Computed values

Ag2MgSnS4 (space group P-42m) | r2SCAN's bands fitted to HSE06's (with spin-orbit coupling) | band gap of the bands used, in HSE06 with spin-orbit coupling 1.58 eV